Calculated properties

Task: estimate the RPBE//rev-vdW-DF2 result for the reaction Ir(acac)* → Ir(CH3C(O)CC(CH3)O)* + H* on Ir(111) (acac: acetylacetonate).
Answer: activation barrier relative to the adsorbed reactant 1.09 eV

Q: What does rev-vdW-DF2 give for the reaction Mo(CO)* → Mo* + CO* on Mo(110) (remark: this method missed its lab check; the top lies below the separated reactants or products)?
A: The activation barrier relative to the adsorbed reactant is 0.18 eV.

Task: estimate the optB88-vdW//rev-vdW-DF2 result for the reaction CCH2CHCH(O)CHC* → CHCH(O)CHC* + CH2C* on Ru(0001) (remark: the same calculation in rev-vdW-DF2 missed its lab check).
Answer: activation barrier relative to the adsorbed reactant 0.73 eV

Task: estimate the optB88-vdW//rev-vdW-DF2 result for the elementary step cyclo[C(CH3)CH2CH2CH2CH2]* → cyclo[C(CH3)CH2CH2CH2CH]* + H* on the Rh(211) surface (remark: the same calculation in rev-vdW-DF2 missed its lab check).
Answer: activation barrier relative to the adsorbed reactant 0.03 eV

Task: estimate the optB88-vdW//rev-vdW-DF2 result for CH3C(CH2)NCCHN(ads) → CH3C(CH)NCCHN(ads) + H(ads) on CoSi(100) with mixed Co/Si termination (remark: the same calculation in rev-vdW-DF2 missed its lab check).
Answer: activation barrier relative to the adsorbed reactant 0.77 eV

Q: What does r2SCAN+rVV10//rev-vdW-DF2 give for the elementary step CH2OH* + * → HCHO* + H* on NiSi2(111) with Si termination (remark: the same calculation in rev-vdW-DF2 missed its lab check)?
A: The activation barrier relative to the adsorbed reactant is 1.08 eV.

Task: estimate the RPBE//rev-vdW-DF2 result for the reaction Al(CH3CH(CH2)CH3)3F* → Al(CH3CH(CH2)CH3)3* + F* on Al/Ir-terminated IrAl(110) (remark: a bond is so stretched that an adsorbate may be little more than its pieces; the barrier may be far too high, as the path may not begin at the reactant's lowest pose).
Answer: activation barrier relative to the adsorbed reactant 1.53 eV

Task: estimate the RPBE//rev-vdW-DF2 result for the dissociation of adsorbed Ni(CH2CHCH2) into adsorbed Ni(CH2CHCH) and H on Al/Ni-terminated NiAl(110) with 12.8 preadsorbed Al atoms per nm² (0.94 nm² surface supercell) (remark: the barrier may be too high, as the path starts above the reactants' lowest state; the surface itself rearranges; the barrier may be too low, as DFT didn't follow the whole path).
Answer: activation barrier relative to the adsorbed reactant 2.27 eV and reverse activation barrier from the separately adsorbed products 1.13 eV